Compound & Space group & Case & Functional & Remark & Result \\
\hline
gaseous BCl2(NSi2H6) & - & name: dichloro(disilylamino)borane & r2SCAN-D4//ωB97X-D3(BJ) & not checked against measurements & ionization energy (adiabatic) 9.42 eV \\
ZrBe5 & P6/mmm & r2SCAN structure & r2SCAN+SOC & - & average carrier speed at the Fermi level 5.10 ×10⁵ m/s \\
TiN(111) ending in a complete oxygen layer at the would-be nitrogen sites, with every third O atom bonded to H & - & reaction [C5H13O2Si]* + Ru(tmm)(CO)3 → [C5H13O2Si]Ru(tmm)(CO)2* + CO (Ru(tmm)(CO)3 = tricarbonyl(trimethylenemethane)ruthenium) at a full inhibitor layer of trimethoxy(propyl)silane (bound by Si(nPr)(OMe)3 + H* → SiC5H13O2* + CH4O; 1.8 per nm²), less one molecule per cell,, 1.62 nm² cell, gas at 10 Pa & transition-state theory on optB88-vdW//r2SCAN+rVV10 & not checked against measurements; with estimated vibrations & log10 of the surface reaction rate constant relative to the adsorbed state, k in s⁻¹, T = 250 °C -3.7 \\
*CH2CC + *O → *CHCC + *OH on Co(0001) & - & - & RPBE//rev-vdW-DF2 & - & activation energy relative to the separately adsorbed reactants 1.36 eV \\